First-principles data

Sc- and Mo-codoped o-ZrO$_2$ (Pca2₁), Sc at 6.25% and Mo at 3.12% of the cation sublattice (stress-free, one quasi-random Zr29Sc2MoO64 cell) was studied in HSE06 (remark: not checked against measurements), where its Hill bulk modulus equals 179 GPa and its Hill shear modulus equals 97 GPa.

Within r2SCAN, H replacing N ($\mathrm{H_{N}}$) in ordered Ga$_{0.125}$Al$_{0.875}$N (space group #8) (an ordered alloy, on the 4b site with 3 Al + 1 Ga neighbours at a mean 1.90 Å) (remark: this charge state isn't settled) is found to have a Bader charge of the H atom (defect charge -2) of -1.02 e.

Within a collision-limit estimate on ωB97M(2)//PBE0-D3(BJ), the gas-phase reaction BF3(thf) → BF3 + THF (thf: tetrahydrofuran) (remark: not checked against measurements) is found to have a log10 of an upper bound on the high-pressure rate constant in s⁻¹ (200 °C) of 10.6, a log10 of an upper bound on the high-pressure rate constant in s⁻¹ (300 °C) of 11.9 and a log10 of an upper bound on the high-pressure rate constant in s⁻¹ (400 °C) of 12.8.

Within RPBE, Ir-vacancy-assisted migration of Ir-site Co in iridium (path: the lowest for long-range travel) is found to have a migration barrier of 2.11 eV.

adsorbed layer of N atoms on Al-terminated NiAl(100) (1.0 nm² cell) was studied in r²SCAN+rVV10//rev-vdW-DF2 (remark: not checked against measurements; the surface itself rearranges), where its mean formation energy per adsorbate (12.1 per nm², against N2(g)) equals -1.67 eV and its mean formation energy per adsorbate (13.1 per nm², against N2(g)) equals -1.50 eV.

the reaction Ti(CH3)(Cp)* → Ti(CH3)* + (Cp)* on Al-terminated Al3Ti(110) was studied in harmonic transition-state theory on RPBE//rev-vdW-DF2 (remark: the saddle has no imaginary mode on a rigid slab; a much lower path may exist; DFT didn't follow the whole path), where its log10 of the forward rate constant in s⁻¹ (200 °C) equals -2.0, its log10 of the forward rate constant in s⁻¹ (300 °C) equals 1.0, its log10 of the forward rate constant in s⁻¹ (400 °C) equals 3.1 and its log10 of the backward rate constant in s⁻¹ (300 °C, per site at unit coverages) equals 10.3.

Within PBE0-D3(BJ)//ωB97X-D3(BJ), the gas-phase dissociation ZrMe3 → ZrMe2 + CH3 (remark: not checked against measurements; a ground state's spin is unsure) is found to have a bond dissociation energy at 0 K of 3.10 eV.

wurtzite-structure GaN containing 25 at.% zinc and 8.33 at.% tungsten relative to total cations (stress-free, one quasi-random Ga32Zn12W4N48 cell) was studied in r²SCAN+rVV10 (remark: not checked against measurements), where its lattice constant a equals 3.221 Å and its lattice constant c equals 5.223 Å.